Simulation summary

DFT-PBEsol predicts that a Br_S center in a sheet of WS2 (tungsten disulfide) (substitution level 1/24) (remark: doubtful) has a WF of 3.97 eV.
DFT-PBE predicts that Hf4CN3 (Pm-3m) has a density of states N(E) averaged over approximately E_F ± 0.4 eV of 0.286 states/eV per atom.
MACE-MPA-0 (machine-learned potential) predicts that the (100) facet of HfTiO4 (hafnium titanate) (C2/m) (thickness t = 5.0 Å) has a surface energy of 1.08 J/m2.
DFT-PBEsol gives the (100) surface of MoFeGa (I4mm) (7.1 Å film) (remark: doubtful) a surface energy of 2.96 J/m2.
DFT-PBE predicts that the (110) facet of LaNiSi (I41md) (thickness t = 7.3 Å) has a WF of 3.38 eV.
MACE-MPA-0 (machine-learned potential) gives Ge2Sb2Te5 (GST) (Cm) a volume of 32.5 Å³/atom.
SevenNet-0 (machine-learned potential) predicts that Ru2CoAl3 (Cmmm) has a K_0 of 171 GPa.
DFT (r2SCAN) gives a H_O center (3-fold site) in MgZnGe2O6 (R3) (substitution level 1/24) a substitutional energy of 6.09 eV.